With PBEsol, we obtain for ordered Cd0.5Zn0.5Te (Cm) (biaxially strained by +1.5% in the (001) plane) a hole mass (harmonic mean over directions) of 0.199 m_e, an energy relative to the unstrained cell of 2.483 meV/atom and a mean in-plane stress, positive in tension of 0.923 GPa. Calculations on an atomically thin sheet of ordered InTe0.5Se0.5 with r²SCAN yield a hole mass (harmonic mean over directions) of 0.767 m_e. Calculations on HfGeSi2O8 (P3m1) with r²SCAN yield a hole mass (harmonic mean over directions) of 1.987 m_e. Calculations on cubic barium chloride (Fm-3m) (+0.5% strain applied along the [001] axis) with PBE+D3(BJ) (remark: doubtful) yield a hole mass (harmonic mean over directions) of 1.176 m_e. With PBE, we obtain for ordered GeS0.25Se0.375Te0.375 (Pmm2) (remark: doubtful) a hole mass (harmonic mean over directions) of 0.131 m_e. Calculations on gamma-CuI (F-43m) with revTPSS yield a hole mass (harmonic mean over directions) of 0.435 m_e. When it is measured, the hole mass is 1.4 m_e (γ). Calculations on ordered CuI0.25Cl0.75 (P-43m) (under biaxial strain of -3% in the (111) plane, other dimensions fixed) with GFN1-xTB (tight binding) yield a hole mass (harmonic mean over directions) of 1.619 m_e, an energy relative to the unstrained cell of 17.14 meV/atom and a mean in-plane stress, positive in tension of -4.219 GPa. With PBE+D3(BJ), we obtain for ordered Sn0.75Si0.25S2 (P-3m1) a hole mass (harmonic mean over directions) of 1.070 m_e. Calculations on ordered Ba0.5Sr0.5HfO3 (P4/mmm) (+2% strain applied along the [010] axis) with r²SCAN (remark: doubtful) yield a hole mass (harmonic mean over directions) of 1.324 m_e. With revPBE, we obtain for zinc-blende BP (F-43m) a hole mass (harmonic mean over directions) of 0.285 m_e. With PBEsol, we obtain for a sheet of MoS2 (+1.2% biaxial strain in its plane) a hole mass (harmonic mean over directions) of 2.910 m_e, an energy relative to the unstrained cell of 3.943 meV/atom and a mean in-plane stress, positive in tension of 1.988 N/m. Calculations on ScGe2SbTe5 (P3m1) with rev-vdW-DF2 yield a hole mass (harmonic mean over directions) of 0.131 m_e. With LDA, we obtain for Y2TaNbO8 (P2) (at 12 GPa) a hole mass (harmonic mean over directions) of 1.843 m_e. With r²SCAN, we obtain for MgFBr (P63/mmc) (+1.2% uniaxial strain along [1-100]) a hole mass (harmonic mean over directions) of 1.648 m_e, an energy relative to the unstrained cell of 0.029 meV/atom and a uniaxial stress, positive in tension of 0.066 GPa. Calculations on SnSi5Ge6 (Cm) (-2.4% strain applied along the [100] axis) with GFN1-xTB (tight binding) (remark: doubtful: the gap is so narrow that the bands may be inverted) yield a hole mass (harmonic mean over directions) of 0.313 m_e. Calculations on ordered Ge0.25Si0.75O2 (Pmmm) (under biaxial strain of +2.4% in the (001) plane, other dimensions fixed) with GLLB-SC yield a hole mass (harmonic mean over directions) of 1.389 m_e. Calculations on NaSr2O6I (Fm-3m) with SCAN (remark: doubtful) yield a hole mass (harmonic mean over directions) of 1.458 m_e. With WC, we obtain for ordered K0.5Li0.5NbO3 (R3) (remark: doubtful) a hole mass (harmonic mean over directions) of 5.046 m_e. With PBE, we obtain for LiMg6AlO8 (P4/mmm) (remark: doubtful) a hole mass (harmonic mean over directions) of 1.356 m_e. With r²SCAN, we obtain for ordered W0.5Mo0.5SSe (P-6m2) a hole mass (harmonic mean over directions) of 0.717 m_e. With PBE+D3, we obtain for Ga3AlP4 (Amm2) (at 1.5 GPa) a hole mass (harmonic mean over directions) of 0.238 m_e. With PBEsol, we obtain for Mg2Zn3O5 (Cm) (+4.5% shear strain between [010] and [001]) a hole mass (harmonic mean over directions) of 0.771 m_e, an energy relative to the unstrained cell of 2.711 meV/atom and a shear stress of 1.632 GPa. With WC, we obtain for ordered In0.25Ga0.25Al0.5N (Pm) (under biaxial strain of +2% in the (001) plane, other dimensions fixed) a hole mass (harmonic mean over directions) of 0.495 m_e. Calculations on Cd4Pb2SeS5 (P3m1) with PBEsol yield a hole mass (harmonic mean over directions) of 1.181 m_e. With PBEsol, we obtain for tin carbide (P63mc) a hole mass (harmonic mean over directions) of 0.221 m_e. Calculations on Ga3AlB2N6 (Amm2) (at 0.5 GPa) with rev-vdW-DF2 (remark: doubtful) yield a hole mass (harmonic mean over directions) of 0.601 m_e. Calculations on AgBiTeCl2 (Cmcm) with LDA yield a hole mass (harmonic mean over directions) of 1.017 m_e. Calculations on Li2BiNbO6 (R3) with r²SCAN (remark: doubtful) yield a hole mass (harmonic mean over directions) of 2.257 m_e. With GLLB-SC, we obtain for ZrPtS4 (P-3m1) a hole mass (harmonic mean over directions) of 0.901 m_e. With GLLB-SC, we obtain for an atomically thin sheet of InGe2SbS5 a hole mass (harmonic mean over directions) of 0.730 m_e. With PBEsol+U, we obtain for SrCeO3 (P3m1) (-3% biaxial strain in the (0001) plane) (remark: doubtful) a hole mass (harmonic mean over directions) of 3.053 m_e. With GLLB-SC, we obtain for AlNO4 (P3121) (+3% shear strain between [0001] and [1-100]) (remark: doubtful) a hole mass (harmonic mean over directions) of 6.066 m_e.